Simulation summary

We ran DFT-r2SCAN on Ta₂Cr₃Al in R-3m and found that its net moment is 0.00 μB/atom.

We ran DFT-r2SCAN on Lu2FeS4 in Fd-3m and found that its net moment is 0.00 μB/atom.